First-principles data

r²SCAN+rVV10 run on methylated silica glass (SiCOH) with three Si atoms for every two methyl groups (simulation cell Si27C18O45H54), reaction Si-O + H2O → Si-OH + H-O of one molecule with one Si-O bond, for one reaction site picked to give a low-energy product, where O joining 2 Si at 140° is displaced from Si bonded to 3 O and 1 C, breaking a 1.64 Å bond (remark: this method missed its lab check on reaction energies; the glass is a bond-switching model) finished: reaction Gibbs energy at 25 °C and 1 bar partial pressure of each gas = 0.06 eV, reaction Gibbs energy at 400 °C and 1 bar partial pressure of each gas = 0.67 eV, reaction Gibbs energy at 900 °C and 1 bar partial pressure of each gas = 1.44 eV
r²SCAN+rVV10 run on hydrogenated amorphous silicon carbon nitride (SiCN:H) with 39 at.% H (model composition Si36N22C28H54), reaction Si-H + HBr → Si-Br + H2 of one molecule with one Si-H bond, at one 1.5 Å Si–H bond selected for a low transition-state energy, attacked Si coordinated by 1 H, 2 N and 1 C, leaving H by 1 Si (remark: this method missed its lab check on reaction energies; the glass is a bond-switching model) finished: reaction free energy ΔG (T = 25 °C, p = 1 bar for each gas, byproduct desorbed into the gas) = -1.04 eV, reaction free energy ΔG (T = 400 °C, p = 1 bar for each gas, byproduct desorbed into the gas) = -0.95 eV, reaction free energy ΔG (T = 900 °C, p = 1 bar for each gas, byproduct desorbed into the gas) = -0.87 eV
r²SCAN+rVV10 run on Si2N2O with an amorphous structure, reaction Si-N + H2 → Si-H + H-N of one molecule with one Si-N bond, single 1.77 Å bond picked for low TS energy, attacked Si 4-fold coordinated by N, leaving N 3-fold coordinated by Si with its other bonds at 120° and 132° to this one (remark: this method missed its lab check on reaction energies; a learned potential made the glass) finished: reaction Gibbs energy at 25 °C and 1 bar partial pressure of each gas = 0.99 eV, reaction Gibbs energy at 400 °C and 1 bar partial pressure of each gas = 1.49 eV, reaction Gibbs energy at 900 °C and 1 bar partial pressure of each gas = 2.18 eV